| formula | symmetry | functional | result |
|---|---|---|---|
| Y4ZrIn5 | P4/mmm | r2SCAN | resistivity times mean free path along worst axis 51.8 ×10⁻¹⁶ Ω m² |
| TaNbFe2 | P4/mmm | r2SCAN | plasma frequency 5.22 eV; rms Fermi velocity 4.72 ×10⁵ m/s; resistivity times mean free path 9.04 ×10⁻¹⁶ Ω m²; lowest plasma frequency 5.16 eV; highest plasma frequency 5.34 eV; resistivity times mean free path along best axis 8.94 ×10⁻¹⁶ Ω m² |